{"compound": "gaseous NbF5(CO)", "system": "name: carbonylpentafluoroniobium", "method": "B2GP-PLYP-D3(BJ)//ωB97X-D3(BJ)", "remark": "not checked against measurements", "ionization energy (adiabatic, cation rearranged) [eV]": 11.84, "EA_v [eV]": 0.81, "adiabatic electron affinity [eV]": 1.98, "anion vertical detachment energy [eV]": 2.77}
{"compound": "amorphous Al2O3 with 7.2 OH per nm²", "system": "reaction [C2H3O2]* + Ru(EtCp)2 → EtCp* + [C2H3O2]Ru(EtCp)* (Ru(EtCp)2 = bis(ethylcyclopentadienyl)ruthenium) at a full inhibitor layer of acetic acid (bound by AcOH + OH* → C2H3O2* + H2O; 5.4 per nm²), less one molecule per cell,, 1.11 nm² cell", "method": "HSE06-D3(BJ)//r2SCAN+rVV10", "remark": "not checked against measurements; from a constrained structure, not a true saddle; one patch of a glass that a learned potential made; the reference layer relaxed to a lower form; the slab has a lower form", "transition-state energy referenced to the reactants at infinite separation [eV]": 3.60, "ΔE‡ (from the adsorbed state) [eV]": 4.54}
{"compound": "amorphous In-Ga-Zn-O (In:Ga:Zn = 3:1:2)", "system": "In atom (neighbours O at 2.05, 2.13 and 2.18 Å; nearest metal Zn at 2.91 Å; 1.82 Å from the defect) with the most spin in its sphere at an O vacancy (charge +1; the missing O was bonded to 1 In, 2 Ga and 1 Zn; nearest metals In at 1.8 Å, Ga at 2.1 Å, Zn at 2.1 Å, Ga at 2.2 Å and In at 3.8 Å)", "method": "HSE06 on r2SCAN geometries", "remark": "a learned potential made the glass; it may ionize in a larger cell; this form is never the stable one in HSE06", "s-orbital spin population in the atom's PAW sphere [electrons]": 0.206, "atomic p spin population (PAW sphere) [electrons]": 0.090, "d-orbital spin population in the atom's PAW sphere [electrons]": -0.003}
{"compound": "reaction IrF3Cl(g) + e⁻ → IrF3⁺(g) + Cl(g) + 2e⁻", "method": "r2SCAN-D4//ωB97X-D3(BJ)", "remark": "not checked against measurements; includes a large, rough spin-orbit shift; a ground state's spin is unsure", "thermochemical onset at 0 K [eV]": 13.98}
{"compound": "gas-phase reaction Ba(acnac)2 → Ba(acnac) + acnac", "system": "acnac: 4-methylamino-3-penten-2-onato", "method": "PBE0-D3(BJ)", "r(Ba-N), leaving ligand, reactant geometry [Å]": 2.632, "r(Ba-O), leaving ligand, reactant geometry [Å]": 2.501, "total Wiberg-Mayer bond order to the dissociating ligand": 0.30, "total Bader charge of the departing ligand in the reactant complex [e]": -0.82, "vertical electronic dissociation energy (unrelaxed fragments) [kJ/mol]": 469}
{"compound": "gaseous FeF2(CO)", "system": "name: carbonyldifluoroiron", "method": "B2GP-PLYP-D3(BJ)//ωB97X-D3(BJ)", "remark": "not checked against measurements", "vertical ionization energy [eV]": 10.16, "IP_ad [eV]": 9.92, "EA_v [eV]": 0.41, "adiabatic electron affinity [eV]": 1.28, "anion vertical detachment energy [eV]": 2.21}
{"compound": "4H-silicon carbide", "system": "Fe on the Si site, 4H polytype, hexagonal (h) Si site, neutral, 1e20 defects/cm³, averaged over directions", "method": "PBEsol (partly with r2SCAN force constants) + T-matrix and Boltzmann transport", "remark": "the same calculation in r2SCAN missed its lab check; from a small supercell, whose images affect the defect strongly", "κ_lat at 300 K with the defects modeled as pure mass disorder [W m-1 K-1]": 277, "κ_L (300 K, defect IFC perturbation only) [W m-1 K-1]": 340}
{"compound": "a 6-atom Ag cluster on monolayer 1T-HfS2", "system": "lowest form found, unreacted with the surface", "method": "DFT-PBEsol", "remark": "the same calculation in r2SCAN+rVV10 missed its lab check", "energy gain per atom on clustering of isolated adatoms (positive if clustering is favourable) [eV]": 0.39, "reaction energy for cluster(N) → cluster(N−1) + isolated adatom, all adsorbed [eV]": 0.88, "formation energy per atom with respect to bulk metal [eV]": 1.01, "binding energy per atom relative to free atoms (positive = bound) [eV]": 2.08, "splitting energy into 4-atom + 2-atom adsorbed clusters [eV]": 1.34, "splitting energy into 3-atom + 3-atom adsorbed clusters [eV]": 0.83}
{"compound": "diamond cubic Si", "space_group": "Fd-3m", "system": "Pd on Si's site, charge -1, spin 1/2, about C1 symmetry, nucleus: Pd with 4 Si at 2.31 to 2.36 Å, part of the defect and with the most spin", "method": "DD-PBE0 on HSE06 geometries", "remark": "transition-metal guests' couplings missed their lab check; not the lowest state that a search found; the ground state is unsure; the orbital term is left out, and may be large", "anisotropic hyperfine parameter b for ¹⁰⁵Pd (A∥ = a + 2b) [MHz]": -19.6}
{"compound": "Rh(CO)3* → Rh(CO)2* + CO* on Rh(111)", "method": "r2SCAN+rVV10//rev-vdW-DF2", "remark": "this method puts whole depositions too far uphill; the slab's lower magnetic state isn't used", "ΔE_rxn (species adsorbed separately) [eV]": -0.18}
{"compound": "ε-dititanium nitride", "system": "r2SCAN structure", "method": "LAK", "⟨v_F⟩ [×10⁵ m/s]": 4.20}
{"compound": "Ir(111) bearing 1.0 terrace Cl per nm²", "system": "etch step *IrCl2 + *Cl → IrCl3(g) (the Ir is an adatom, and takes Cl from the terrace), 1.02 nm² cell", "method": "RPBE//r2SCAN+rVV10", "remark": "not checked against measurements; other bonds change too; the initial surface has a lower form", "reaction energy to the adsorbed products, before desorption [eV]": 0.43}
{"compound": "gas-phase reaction Sn(tBu)(NMe2)3 + NH3 → Sn(tBu)(NH2)(NMe2)2 + HNMe2", "method": "PBE0-D3(BJ)", "remark": "not checked against measurements; the barrier from the reactants' complex may be much higher", "enthalpy of activation, ΔH‡, at T = 298 K for a single step, with separated reactants as the zero of enthalpy [kJ/mol]": 33.9, "activation entropy ΔS‡ at 298 K and 1 bar, elementary step, referenced to the isolated reactants [J/(mol K)]": -169}
{"compound": "β-ZrF4 (100) facet", "system": "reaction ZrH* + F* + H2(g) → ZrH2* + HF(g) at a top Zr atom (originally bonded to 6 F), 1.54 nm² cell", "method": "r2SCAN+rVV10", "remark": "not checked against measurements", "reaction energy ΔE for taking up the ligand [eV]": 2.19}
{"compound": "gallium nitride (GaN)", "system": "Ta interstitial defect, in its lowest form at each charge", "method": "DFT-r2SCAN", "remark": "the same atoms are lower as another defect; not checked against measurements", "ΔV_rel (q = +3, E_F = E_V) [Å³]": 24.0, "relaxation volume (charge state +3, electron reservoir at the CBM) [Å³]": 41.1, "gradient of formation energy against tensile biaxial strain, (001) plane, charge +3, p-type limit (E_F at VBM) [meV/%]": -554, "dE_f/dε for uniaxial stress ∥ [100] (ε > 0 in tension, q = +3, E_F = E_VBM, min. over orientations) [meV/%]": -187, "maximum strain derivative of the defect formation energy over orientations, uniaxial tension along [100], charge state +3, Fermi level at the VBM [meV/%]": -187}
{"compound": "a free-standing (100) film of 8 cation layers cut from tetragonal (P42/nmc) Hf0.5Zr0.5O2", "system": "indexed on a 3.6 × 3.6 × 5.2 Å cell, Hf and Zr in alternate planes, 2×1 cell, bare", "method": "PBEsol on r2SCAN+rVV10 geometries", "remark": "not checked against measurements", "E(parent bulk) − E(monoclinic P21/c bulk) [meV per cation]": 106.7}
{"compound": "tungsten (W)", "space_group": "No. 229", "system": "freestanding nanowire (growth direction [100], diameter 1.01 nm), 16 atoms per repeat", "method": "PBEsol on rescaled r2SCAN geometries", "remark": "not checked against measurements", "energy per atom relative to the bulk crystal at 0 K [eV per atom]": 1.495, "surface excess energy based on nominal area at 0 K [J m-2]": 3.84}
{"compound": "InGaZnO4 with an amorphous structure", "system": "O atom (bonded to 1 Ga and 2 Zn; 3.26 Å from the defect) at an O vacancy (charge +2; the missing O was bonded to 1 Ga and 2 Zn; nearest metals Zn at 1.9 Å, Ga at 2.1 Å, Zn at 2.6 Å, Zn at 2.8 Å and Zn at 3.3 Å)", "method": "DFT-r2SCAN", "remark": "such values missed their lab check; a learned potential made the glass", "¹⁷O quadrupolar coupling constant C_Q [MHz]": 4.64, "quadrupolar asymmetry parameter η_Q": 0.20}
{"compound": "α-zinc phosphide", "method": "RPBE//rev-vdW-DF2", "remark": "not checked against measurements", "E_form (from solid Zn and black phosphorus) [eV per atom]": -0.23}
{"compound": "amorphous In-Ga-Zn-O (In:Ga:Zn = 4:2:3)", "system": "O atom (bonded to 3 In and 1 Zn at 2.07 to 2.45 Å), defect-free, quenched sample 3", "method": "HSE06 on r2SCAN geometries", "remark": "such values missed their lab check; a learned potential made the glass", "¹⁷O quadrupolar coupling constant C_Q [MHz]": 4.50}
{"compound": "bare NiSi(010), in the setting Pnma, whose b is the shortest axis", "system": "F atom (bonded to Si of the surface) of reacted CH2F2 (split into CH2F (on Si) and F (on Si)), coverage 0.89 per nm²", "method": "r2SCAN+rVV10", "remark": "the thin slab distorts; the surface is metastable, as it has a lower form; other products may be lower", "adsorbate–substrate bond distance d(F–Si) [Å]": 1.61, "vertical distance above the highest heavy atom of the adsorbate-free surface [Å]": 1.6}
{"compound": "gas-phase dissociation MoMeCl5 → MoCl5 + CH3", "method": "r2SCAN-D4//ωB97X-D3(BJ)", "remark": "not checked against measurements", "BDE at 0 K [eV]": 0.44}
{"compound": "α-cristobalite SiO2(101) at a single-silanol coverage of 4.9 groups/nm²", "system": "etch step (*O)3Si(SH) + HF(g) → (*O)3SiF + H2S(g) (HF replacing SH), 1.63 nm² cell", "method": "transition-state theory on r2SCAN+rVV10", "remark": "this method missed its lab check on barriers", "log10 of the forward rate per vacant site (s⁻¹) from the gas at a reactant partial pressure of 1 Torr and 25 °C": -11.5, "log10 of the forward rate per vacant site (s⁻¹) from the gas at a reactant partial pressure of 1 Torr and 250 °C": -5.4, "log10 of the forward rate per vacant site (s⁻¹) from the gas at a reactant partial pressure of 1 Torr and 600 °C": -2.0, "log10 of the elementary-step rate constant in s⁻¹ from the adsorbed state at T = 25 °C": -10.5, "log10 of the elementary-step rate constant in s⁻¹ from the adsorbed state at T = 250 °C": -0.7, "log10 of the elementary-step rate constant in s⁻¹ from the adsorbed state at T = 600 °C": 4.5}
{"compound": "ZnO(10-10) (wurtzite, hydroxylated, terminal OH 3.0/nm², bridging OH 3.0/nm², H2O 3.0/nm²)", "system": "band of the torsion of OH2 bonded to Zn (mixed with the bend of OH bonded to Zn; 4 modes per cell), 1.3 nm² cell", "method": "DFT-PBEsol", "remark": "such values missed their lab check in r2SCAN+rVV10", "intensity-weighted mean harmonic frequency [1/cm]": 845}